crystal, space group, system, theory, remark, result
V8Zn, I4/mmm, +1% [100] uniaxial strain, r2SCAN meta-GGA, -, cell volume per atom 13.4 Å3/atom
Ba2Zr2O5, P4/mmm, -, r2SCAN meta-GGA, -, Voigt–Reuss–Hill shear modulus 78.15 GPa; E_Hill 191.8 GPa; second-order elastic constant C11 310.0 GPa; second-order elastic constant C12 94.76 GPa; second-order elastic constant C13 55.23 GPa; second-order elastic constant C33 131.4 GPa
CrMn2Co, Fm-3m, "+2.4% (110) biaxial strain, out-of-plane dimension fixed", DFT-LDA, doubtful, density of electronic states g(E) within roughly 0.2 eV on either side of the Fermi level 0.522 states/eV per atom; mean Fermi speed 2.838 10⁵ m/s; spin polarization P close to the Fermi level 31.42 %; maximum local spin moment 2.168 μB; spin-orbit-induced magnetic anisotropy energy (positive for an easy axis) -0.004 meV/atom; MAE density (easy axis if positive) -0.051 MJ/m³
Ba2PdCu3Ga4, P-4m2, -, WC, doubtful: it includes the strain energy of another functional's geometry, enthalpy of formation -0.34 eV/atom
Ag7Cu, P4/mmm, under biaxial strain of -2% in the (110) plane, EAM (force field), -, energy difference ΔE with respect to the unstrained lattice 4.094 meV/atom; half-trace of the in-plane stress tensor (compression negative) -2.103 GPa
Ta4AlW5, P4/mmm, +2.4% biaxial strain in the (100) plane, r2SCAN meta-GGA, -, density of electronic states g(E) within roughly 0.2 eV on either side of the Fermi level 0.707 states/eV per atom; energy difference ΔE with respect to the unstrained lattice 20.18 meV/atom; half-trace of the in-plane stress tensor (compression negative) 8.085 GPa
Mn3CuAl4, Pmmm, "+2.4% (001) biaxial strain, out-of-plane dimension fixed", r2SCAN meta-GGA, -, calculated VBM–CBM gap 0.00 eV
barium rhodate, P63/mmc, -, DFT (PBEsol), -, density of electronic states g(E) within roughly 0.2 eV on either side of the Fermi level 0.556 states/eV per atom
Ca2In3MnS8, R-3m, -, DFT (PBEsol), -, enthalpy of formation -0.95 eV/atom
Co4Mo3, I4/mmm, -, EAM (force field), doubtful: it relaxed to a cell whose proportions differ from the given one's by over 8%, cell volume per atom 13.4 Å3/atom
Fe5Pt4Mn, P4/mmm, -, DFT (PBEsol), without LO-TO splitting, highest phonon wavenumber at q = 0 (without LO–TO splitting) 313 cm-1
CdHg2ZnTe4, R3m, -, r2SCAN meta-GGA, -, cell volume per atom 33.7 Å3/atom